## a-SiO2 (4.1 OH/nm²), band of the bend of OH bonded to Hf and Si (one mode per cell) at the reacting site before the step O-H* + O-HfBr3* → (O)2HfBr2* + HBr (earlier: HfBr4 binds at O-H and loses Br as HBr), cell covering 1.5 square nanometres
PBEsol results
remark: not checked against measurements; one small patch, and a learned potential made the glass; rough, from few k-points
infrared intensity per cell, sum of the two in-plane polarizations: 88 km/mol

## pristine Ru(0001) slab, band of the umbrella of CH3 bonded to C (2 modes per cell) at the reacting site after the step ZnEt2 → ZnEt* + Et*, cell covering 1.0 square nanometres
PBEsol results
remark: not checked against measurements; the product may have lower forms
infrared intensity per cell for polarization perpendicular to the surface: 2.8 km/mol

## β-phase Si3N4 (0001) surface with areal densities of 6.0 NH2/nm² and 6.0 NH/nm², band of the Ru-N stretch of NH bonded to Ru and Si (mixed with the skeletal bend at Si bonded to four N; one mode per cell) at the reacting site after the step N-H* + Ru(EtCp)(dmpd) → N-Ru(EtCp)* + Hdmpd (dmpd = 2,4-dimethylpentadienyl), cell covering 1.5 square nanometres
PBEsol results
remark: not checked against measurements; the product may have lower forms; less sure, as it couples to atoms that were held
infrared intensity per cell for polarization perpendicular to the surface: 31 km/mol

## bare monoclinic HfO2(-111), band of the rock of CH3 bonded to Si (mixed with the antisymmetric Si-C stretch of CH3 bonded to Si; the 3rd highest in wavenumber of 3 such; 3 modes per cell) at the reacting site after the step SiMe3Cl → SiMe3* + Cl*, 1.3 nm² cell
r2SCAN+rVV10 results
remark: not checked against measurements; the product may have lower forms
infrared intensity per cell for polarization perpendicular to the surface: 0.9 km/mol